| Crystal | System | Theory | Longitudinal sound speed along c at open circuit [km/s] |
|---|---|---|---|
| Gd-substituted wurtzite Al0.75Sc0.25N (12.5% cation-site substitution) | stress-free, Al30Sc12Gd6N48 SQS supercell, one configuration | DFT (LDA) | 7.62 |